r²SCAN predicts that WC-type NbN in P-6m2 has a mass density of 8.17 g/cm³, a cohesive energy of 6.94 eV per atom and a D(E_F) of 0.083 per eV per atom. In the lab, NbN (hexagonal) shows a density of 8.43 g/cm³. In the lab, NbN (phase not stated) shows a cohesive energy of 347 kcal/mol.
r2SCAN+rVV10 gives MoTeS in Pnnm a magnetization M of 0.0 μ_B/atom.
r2SCAN+rVV10 predicts that the Ag2SiS3 (11-1) surface in C2/m has a semilocal IP of 6.04 eV and an E_vac − E_CBM (semilocal DFT) of 4.30 eV.
DD-r2SCANH with spin-orbit coupling predicts that Na3HI2 in C2/c has a smallest vertical gap relative to the band gap E_g, both from DD-r2SCANH of 0.10 eV.
r²SCAN predicts that Mn3Co3Bi2 in P-6m2 has a K_0 of 67 GPa.
r²SCAN gives WP in I41md an E_f of -0.4 eV per atom.
r2SCAN+rVV10 predicts that Al7Cr3Te14 in R-3 has an exfoliation energy normalised by in-plane area of 15.0 meV/Å².
r²SCAN gives K2Gd4MgHf2O12 in C2/c (remark: the magnetic order is undecided) a largest local moment of 6.82 μ_B, a saturation magnetization of 0.00 T and an energy of the lowest non-ferromagnetic order relative to the ferromagnetic state of -2 meV per magnetic atom.
r²SCAN gives orthorhombic Fe3B in Pnma an E_f of -0.2 eV per atom.
r2SCAN+rVV10 gives KGaSb4Si2Se12 in P-42c a V/N of 29 Å3/atom.
r2SCAN+rVV10 gives the TaIr2AlSb2 (110) surface in I-42d a surface energy of 1.8 J m⁻².
r²SCAN gives the Cr23C6-type Co23B6 (111) surface a work function φ of 4.5 eV.
r2SCAN+rVV10 gives GeSi15C16 in Pm an E_f of -0.3 eV per atom.
DFT-LDA gives Sc6Ta2C7 in Fm-3m a G of 143 GPa and a Young's modulus of 346 GPa.
HSE gives Mg(BF4)2 in C2/m a calculated E_gap of 10.9 eV.
r2SCAN+rVV10 gives the ordered Bi2Te0.5S2.5 (001) surface in P2/m a surface energy of 0.1 J m⁻².
r²SCAN predicts that the Li3VO4 (101) surface in I-42m has a surface energy of 0.8 J m⁻².
r²SCAN gives Be2(BO3)F in Pbca an E_f of -3.0 eV per atom.
GGA-PBEsol predicts that SrLa2BeN3 in P4/mmm has a K_0 of 102 GPa.
r2SCAN+rVV10 gives AgBi2Te4 in P-3m1 a K_0 of 31 GPa.
r²SCAN gives V3Pd21In8 in Fm-3m a largest local moment of 1.85 μ_B, a saturation magnetization of 0.00 T, an abs(P(E_F)) of 0.00 % and an energy of the lowest non-ferromagnetic order relative to the ferromagnetic state of -70.9 meV per magnetic atom.
r²SCAN predicts that CsAg2VSe3S in C2 has a calculated smallest valence-to-conduction band separation at the same k-point of 1.03 eV.
r²SCAN predicts that MoCoB in Pnma has a mass density of 9.12 g/cm³, a signed distance to the hull of all other phases (positive above) of 4 meV per atom, a cohesive energy of 5.87 eV per atom and a D(E_F) of 0.26 per eV per atom.
HSE06+D3 gives WO2(SO4) in P21/c a calculated E_gap of 3.2 eV.
r²SCAN predicts that the Zr6Pd2Zn (110) surface in I4/mmm has a surface energy of 1.8 J m⁻².
r²SCAN predicts that the (0001) surface of Ti4Hg4C3 in P-3m1 has a work function φ of 4.5 eV.
r2SCAN+rVV10 predicts that PbMg6Se8 in Fm-3m has an E_f of -1.2 eV per atom.
r²SCAN gives MnTi3O6 in I4_1/amd a calculated E_gap of 0.0 eV.
r2SCAN+rVV10 gives CaY2HfTe6 in C2/m a mass density of 5.79 g/cm³, a signed distance to the hull of all other phases (positive above) of 43 meV per atom and a cohesive energy of 4.74 eV per atom.
r²SCAN gives KLiGdF5 in P2_1/c a G of 26 GPa and a Young's modulus of 66 GPa.
r²SCAN gives EuGa18B5ON23 in P1 a V/N of 11 Å3/atom.
HSE06 with spin-orbit coupling predicts that SbB3N3Cl3 in P2_1 has a HSE06 band gap including spin-orbit coupling of 3.34 eV, a spin splitting at the top of the valence band with the HSE06 hybrid functional of 0.000 meV, a HSE06 linear spin-splitting constant α_VBM of 0.00 eV Å, a proportion of Rashba-type spin texture at the VB edge calculated with HSE06 of 0.00 %, a CB-edge spin splitting Δ_c from HSE06 of 69 meV and a linear spin-splitting coefficient at the conduction band minimum (HSE06) of 0.28 eV Å.